Simulation summary

According to LAK on r²SCAN geometries, a Ga atom (bonded to 4 O at 1.79 to 1.86 Å) in amorphous Ga-Zn oxide (Ga:Zn = 1:2) (defect-free, quenched sample 2) (remark: such values missed their lab check; a learned potential made the glass) has a quadrupole coupling C_Q of ⁷¹Ga of -11.7 MHz.
According to rev-vdW-DF2//r²SCAN+rVV10, the reaction pyridine → C5H4N* + H* (by C-H scission) on native cobalt oxide, modelled as wurtzite CoO(0001) with 5.7 bridging OH/nm² (1.40 nm² surface unit cell) (remark: r2SCAN+rVV10 missed its lab check on barriers; a lower path may exist; other bonds change too; this method nearly closes the oxide's gap) has a transition-state energy (relative to the separated reactants) of -0.15 eV.
At the r²SCAN with a full core hole level, the O atom (of those within 4 Å) whose 1s level changes most at an O vacancy (charge 0) in amorphous oxide with a metal composition of In:Ga:Zn = 3:1:2 (remark: such values missed their lab check; a learned potential made the glass; some sites may ionize in a larger cell; some sites include a lasting rearrangement of the glass) shows an onset of the O K-edge absorption (where the cross-section reaches 0.25 Mb, with 1 eV broadening, calibrated to ZnO's measured peak, mean over 14 sites) of 531.70 eV, an onset of the O K-edge absorption (where the cross-section reaches 0.25 Mb, with 1 eV broadening, calibrated to ZnO's measured peak, lowest of 14 sites) of 530.95 eV, an onset of the O K-edge absorption (where the cross-section reaches 0.25 Mb, with 1 eV broadening, calibrated to ZnO's measured peak, highest of 14 sites) of 532.60 eV, a scatter (1σ) of the onset of the O K-edge absorption (over 14 sites) of 0.42 eV, a centroid of the O K-edge absorption (over 528 to 548 eV, with 1 eV broadening, calibrated to ZnO's measured peak, mean over 14 sites) of 538.50 eV and a centroid of the O K-edge absorption (over 528 to 548 eV, with 1 eV broadening, calibrated to ZnO's measured peak, lowest of 14 sites) of 538.12 eV.
According to r2SCAN, a N-on-Si antisite defect (N(Si)) in β-Si3N4 (charge 0, C1 symmetry, local vibrational mode: the 2nd highest of 3 found about its light atoms, in a phonon gap) (remark: its lab check passed, but had no case like this; further local modes may be missing) has a harmonic wavenumber of 790 cm-1, a harmonic wavenumber (¹⁵N in place of ¹⁴N at the defect's N) of 786 cm-1 and a harmonic wavenumber (¹⁵N in place of ¹⁴N at an N 1.46 Å from the defect's N) of 780 cm-1.
At the HSE06 on r²SCAN+rVV10 geometries level, a 5-layer stack of MoS2 in AbA CaC AbA BaB AbA stacking (stacking written from the bottom layer up, anion sites capitalized) (remark: not checked against measurements) shows a conduction band minimum relative to the vacuum above (at K) of -4.270 eV, a share of the conduction band minimum on layer 1 from the bottom of 0.00 %, a share of the conduction band minimum on layer 2 from the bottom of 100 %, a share of the conduction band minimum on layer 3 from the bottom of 0.00 %, a share of the conduction band minimum on layer 4 from the bottom of 0.00 % and a share of the conduction band minimum on layer 5 from the bottom of 0.00 %.
According to r²SCAN+rVV10 on rev-vdW-DF2 geometries, an ordered monolayer of the sulfonic acid C8H18O3S (R-SO3H → RSO3* + H*, R = octyl, H* on a surface anion) on bare monoclinic ZrO2(-111) substrate (4.51 × 10¹⁴ molecules/cm², 2 per cell) (remark: not checked against measurements) has a reaction energy per molecule (from the uncoated surface and the gas, negative if favourable) of -3.06 eV.
At the HSE06 ΔSCF on r²SCAN geometries level, a Ga atom (neighbours O at 1.81, 1.85, 1.88 and 1.96 Å; nearest metal Zn at 2.95 Å) in amorphous oxide with a metal composition of In:Ga:Zn = 1:1:4 (quenched, defect-free, sample ID 4) (remark: not checked against measurements; a learned potential made the glass) shows a core-level Ga 2p binding-energy shift (relative to its element's mean in the defect-free film) of 0.47 eV.
At the r2SCAN level, a Ga atom (bonded to 5 O; 3.81 Å from the defect) at an O vacancy holding one H (charge -1; as H on metal; the missing O was bonded to 3 Ga; nearest metals Ga at 1.7 Å, Ga at 1.9 Å, Ga at 2.3 Å, Ga at 3.4 Å and Ga at 3.6 Å) in amorphous Ga2O3 (remark: such values missed their lab check; a learned potential made the glass; metals trap two of the electrons, and in HSE06 such forms are almost never as stable as charge +1) shows a quadrupole coupling C_Q of ⁷¹Ga of 12.4 MHz and a field-gradient asymmetry η of 0.74.
According to rev-vdW-DF2, N on Se's site beside a vacancy of Se across the layer in free-standing monolayer 2H-WSe2 (remark: not checked against measurements) has a formation energy when neutral (from N2 gas and solid Se) of 3.19 eV.
At the optB88-vdW//r²SCAN+rVV10 level, the reaction Ru(tmm)(CO)3 → C7H5O3Ru* + H* (by C-H scission; Ru(tmm)(CO)3 = tricarbonyl(trimethylenemethane)ruthenium) on Mo (110), bare (1.12 nm² surface unit cell) (remark: r2SCAN+rVV10 missed its lab check on barriers) shows a transition-state energy (relative to the separated reactants) of -4.29 eV.
According to r²SCAN+rVV10, a vacuum-separated Hf0.5Zr0.5O2 (112) slab containing 8 cation planes and constructed from the tetragonal structure (space group P42/nmc) (cations ordered in alternating Hf and Zr planes, 3 HF added to each face of the 37 Å² surface cell, Miller indices for a 3.6 × 3.6 × 5.2 Å cell) (remark: not checked against measurements; it may have no barrier to the lower form; only metastable) has a mean bond length of F bound to 1 cation (at the surface) of 1.99 Å, a mean Bader charge of F bound to 1 cation (at the surface) of -0.75 e, a mean bond length of F bound to 2 cations (at the surface) of 2.20 Å, a mean Bader charge of F bound to 2 cations (at the surface) of -0.77 e, a mean bond length of O bound to 3 cations (at the surface) of 2.07 Å and a mean Bader charge of O bound to 3 cations (at the surface) of -1.30 e.
At the LAK + a wind-force scattering model level, the jump of one host Ti atom into a neighboring Ti vacancy in Al2Ti in Cmmm (3.99 Å jump with fractional vector 0, 0, 1, with the a axis shorter than b) (remark: the same calculation in r2SCAN missed its lab check; its sign is often wrong in transition metals) shows an electron-wind coefficient K, the wind's effective charge times the resistivity (negative if pushed along the electron flow) (current along the jump) of -77 μΩ cm.
According to LAK ΔSCF on r²SCAN geometries, a Ga atom (neighbours O at 1.96, 2.02, 2.04, 2.06 and 2.23 Å; H at 1.61 Å; nearest metal Ga at 2.99 Å; 1.61 Å from the defect) at interstitial H (charge -1; as H on metal; nearest metals Ga at 1.6 Å, Ga at 2.6 Å, Ga at 3.1 Å, Ga at 3.2 Å and Ga at 3.3 Å) in amorphous indium gallium oxide with an atomic In:Ga ratio of 1:5 (remark: not checked against measurements; a learned potential made the glass; usually not the lowest form at this charge; without the cell's charged background, about 0.2 eV higher per unit of positive charge) has a core-level Ga 2p binding-energy shift (relative to its element's mean in the defect-free film) of -0.43 eV.
According to harmonic transition-state theory on RPBE//rev-vdW-DF2, the formation of Ta(NH)I3* and HI* from Ta(NH)I4* and H* on the nitrogen-terminated (10-11) facet of ε-TaN (remark: a much lower path may exist; a reactant or product has no intact minimum) has a log10 of the forward rate constant in s⁻¹ (200 °C, per site at unit coverages) of -15.9, a log10 of the forward rate constant in s⁻¹ (300 °C, per site at unit coverages) of -10.7 and a log10 of the forward rate constant in s⁻¹ (400 °C, per site at unit coverages) of -7.0.
At the HSE06 on r²SCAN geometries level, an In atom (bonded to 6 O; 3.83 Å from the defect) at interstitial H (charge -1; as H on metal; nearest metals Zn at 1.6 Å, In at 1.9 Å, Zn at 2.4 Å, Zn at 2.7 Å and In at 2.8 Å) in amorphous In-Zn oxide (In:Zn = 1:1) (remark: such values missed their lab check, which had only other elements; a learned potential made the glass; usually not the lowest form at this charge) shows a quadrupole coupling C_Q of ¹¹⁵In of -251 MHz.
At the RPBE on r²SCAN geometries level, the recoil ejection of F from the surface of hydrogen-terminated Si0.5Ge0.5 (100)-(2×1) with singly capped dimer atoms, modified by adding 1.6 × 10¹⁴ cm⁻² of HF (F recoil perpendicular to and away from the surface, site 0.23 Å below the outermost atom, 1 F–Si surface bond, cell area 1.22 nm², 0 K) (remark: not checked against measurements) shows a frozen-atom removal energy (to take neutral F far away with every atom frozen) of 5.98 eV.
According to DD-PBE0 on HSE06 geometries, the N self-interstitial (N(i)) in wurtzite AlN in P6_3mc, hexagonal (charge 0, spin 1/2, about Cs symmetry, nucleus: Al with 4 N at 1.83 to 1.88 Å, 1.83 Å from the atom with the most spin) (remark: the isotropic part lacks core polarization) has an isotropic ²⁷Al hyperfine coupling a of -23.7 MHz and an axial ²⁷Al hyperfine coupling b (A∥ = a + 2b) of 0.60 MHz.
At the HSE06 ΔSCF on r²SCAN+rVV10 geometries level, a C atom (in C6H14O3V; bonded to 3 H and C; one of 4 alike) of the adsorbed product of the step O-H* + VO(OiPr)3 → O-VO(OiPr)2* + iPrOH on α-cristobalite SiO2 (101) with silanol number α_OH = 4.9 nm⁻² (single silanols) (0.61 nm⁻² coverage) (remark: its lab check passed, but had no case like this; the product may have lower forms) shows a core-level C 1s binding energy (from the vacuum level of the adsorbate-free surface, calibrated to one measured line) of 290.54 eV.
According to HSE06 (relaxed in HSE06), two H at a single O vacancy site in amorphous In Ga oxide with In and Ga in the atomic ratio 1:2 (site-averaged) (remark: a learned potential made the glass; not checked against measurements) has a lowest single-hop barrier (charge 0, H moves among the metals) of 0.91 eV.
At the r²SCAN-D4/SMD//B3LYP-D4 level, the aqueous cleavage of the Si-N bond of Si(OH)3-N(CH3)2 (a cluster model of SiCN) by HF with H3O⁺ (3 further explicit waters, etchant at 1 mol/L, its parts already together, associative path) (remark: this method missed its lab check) shows a Gibbs energy of the reactant complex relative to the separated reactants (25 °C) of -44.9 kJ/mol, a Gibbs energy of the first transition state relative to the separated reactants (Si-F forms and H transfer, 25 °C) of -23.1 kJ/mol, a Gibbs energy of the intermediate relative to the separated reactants (adduct, 25 °C) of -70.9 kJ/mol, a Gibbs energy of the second transition state relative to the separated reactants (Si-N breaks and H transfer, 25 °C) of -40.0 kJ/mol and a Gibbs energy of the product complex relative to the separated reactants (25 °C) of -130.4 kJ/mol.
According to r²SCAN+rVV10, wurtzite AlN doped with 41.7% Sc on the cation sites ((0001) thin film under +1% biaxial strain, one quasirandom Al28Sc20N48 supercell, monodomain state) (remark: functionals disagree widely) has a clamped-ion piezoelectric constant e33 of -0.41 C/m² and an internal-strain part of the piezoelectric constant e33 of 3.80 C/m².
At the PBEsol on r²SCAN+rVV10 geometries level, a shorted parallel-plate capacitor made of (0001)-oriented WZ Zn0.67Mg0.33O and (111)-oriented, nitrogen-terminated TaN electrodes (idealized single-domain stack with sharp interfaces, film of 8 cation planes with minority cations ordered in zigzag chains, its in-plane lattice imposed on TaN (NaCl prototype)) (remark: the same calculation in HSE06 missed its lab check; an electrode reconstructed; sensitive to the k-mesh; carriers spilled into the film in r2SCAN+rVV10, so barriers and fields reflect a pinned band edge, not the interface) shows an electron barrier (interface that the polarization points away from) of -0.65 eV, an electron barrier (interface that the polarization points toward) of -0.18 eV, a hole barrier (interface that the polarization points away from) of 2.27 eV and a hole barrier (interface that the polarization points toward) of 1.80 eV.
According to transition-state theory on rev-vdW-DF2//r²SCAN+rVV10, the reaction SiH3CH3(g) → SiH3* + CH3* (dissociative adsorption) at two neighbouring atoms of a step's edge (bare Si and bare Si) on otherwise H-passivated Si(001)-2×1 surface with non-rebonded SB steps (surface cell area 4.73 nm²) (remark: r2SCAN+rVV10 missed its lab check on barriers; a spin crossing wasn't calculated; its electronic state is in doubt) has a log10 of the rate constant of crossing the barrier in s⁻¹ (from the adsorbed state, 400 °C) of 4.0 and a log10 of the rate constant of crossing the barrier in s⁻¹ (from the adsorbed state, 600 °C) of 5.6.
According to PBEsol on rescaled r²SCAN geometries, an interstitial H atom (H(i)) in Nb2N in P-31m, trigonal (alternative low-energy configuration, H coordinated to 6 Nb and 2 N, 2.17 Å from the closest Nb site of the defect-free lattice) (remark: not checked against measurements) has a relative energy (above r2SCAN's most stable site, which has H next to 6 Nb and 2 N; without zero-point energy) of 0.04 eV.
At the RPBE ΔSCF on r²SCAN+rVV10 geometries level, a C atom (bonded to H, O and 2 C) of intact adsorbed iPrOH on bare NiAl (110) substrate (1.08 nm⁻² coverage) (remark: not checked against measurements; the hole is probably overscreened in this small cell) shows a core-level C 1s binding-energy shift (relative to C bonded to H, O and 2 C in gaseous iPrOH, after adding the adsorbate-free surface's work function) of -0.69 eV.
At the r²SCAN+rVV10 level, the (11-20)-plane 180° domain wall of wz-SiC (armchair IDB, -2% biaxial strain in the c-plane) (remark: not checked against measurements; small changes of the gap are unreliable) shows a calculated band gap (of a single domain, on the supercell's k-mesh) of 2.4 eV, a calculated band gap (with the walls, on the supercell's k-mesh) of 2.5 eV, a valence band edge relative to a single domain's of -0.05 eV and a conduction band edge relative to a single domain's of 0.14 eV.
At the rev-vdW-DF2//r²SCAN+rVV10 level, the reaction F(g) → F(surface) on initially bare Ir(111), after adsorbing 3.9 F per nm² (0.76 nm² cell) (remark: r2SCAN+rVV10 missed its lab check) shows a mean reaction energy (from zero up to this coverage) of -3.62 eV.
According to B2GP-PLYP-D3(BJ)//ωB97X-D3(BJ), the gas-phase dissociative ionization e⁻ + CrO2Br2 → CrO2Br⁺ + Br + 2 e⁻ (remark: not checked against measurements; a ground state's spin is unsure) has a thermochemical threshold energy at 0 K of 12.71 eV.
At the transition-state theory on r²SCAN+rVV10 level, the reaction SiMe2(NMe2)2 → SiMe2(NMe2)* + NMe2* (SiMe2(NMe2)2 = bis(dimethylamino)dimethylsilane) on bare Pt(111) (1.07 nm² cell, gas at 10 Pa) (remark: this method missed its lab check on sticking probabilities; its electronic state is in doubt; with estimated vibrations) shows a log10 of the prefactor of the reaction from the adsorbed state in s⁻¹ (250 °C) of 12.4 and a log10 of the rate constant of the reaction from the adsorbed state in s⁻¹ (250 °C) of 3.2.
At the PBEsol on HSE06 geometries level, an O vacancy (charge 0; 4.7 Å into the amorphous SiO2 from the interface; nearest its centre are Si at 1.2 Å, Si at 1.4 Å and O at 2.1 Å) in a stack of SiO2/Si0.75Ge0.25(110) system with the in-plane lattice parameter fixed to that of Si (remark: atoms' shifts narrowly missed their lab check; one small model of the interface) shows an initial-state O 1s binding-energy shift caused by the defect (one atom 3.3 Å from the defect's centre) of -0.02 eV, an initial-state Si 2p binding-energy shift caused by the defect (one atom 3.4 Å from the defect's centre) of 0.04 eV, an initial-state Si 2p binding-energy shift caused by the defect (one atom 3.6 Å from the defect's centre) of 0.03 eV, an initial-state O 1s binding-energy shift caused by the defect (one atom 3.7 Å from the defect's centre) of -0.06 eV and an initial-state Si 2p binding-energy shift caused by the defect (one atom 3.7 Å from the defect's centre) of -0.07 eV.
According to r2SCAN, interstitial B diffusion in zinc-blende GaAs in F-43m, cubic (path: the lowest for long-range travel, charge -1) (remark: a rival form or path lies close; this method missed its lab check) has a lowest principal value of the saddle's elastic dipole less the ground state's orientation average (positive if it expands the crystal) of -1.3 eV, a middle principal value of the saddle's elastic dipole less the ground state's orientation average (positive if it expands the crystal) of 0.0 eV and a highest principal value of the saddle's elastic dipole less the ground state's orientation average (positive if it expands the crystal) of 3.9 eV.
At the r²SCAN+rVV10 level, an unsupported 4-cation-layer (111) slab cleaved from ferroelectric o-HfO2 (Pca21) (polar axis [001], coverage of 4 H2O per 45 Å² on each face, with 1 H⁺ per 45 Å² shifted from the positive face to the negative face) (remark: not checked against measurements) shows a surface stress along the cell's 7.11 Å edge (positive if tensile) of 0.74 N/m, a surface stress perpendicular to the cell's 7.11 Å edge (positive if tensile) of 0.77 N/m and a magnitude of the shear surface stress along the cell's 7.11 Å edge of 0.03 N/m.